Simulation summary

Q: What does TASK give for a complex of one sulfur vacancy and 2 hydrogen atoms near the interface of amorphous Al2O3 on single-layer MoS2 (1.5 Å into the monolayer MoS2 from interface 1) (remark: one site in one model; one charge is only metastable; the same calculation in HSE06 missed its lab check)?
A: The transition level above valence band of monolayer MoS2 (0/-1) is 2.09 eV.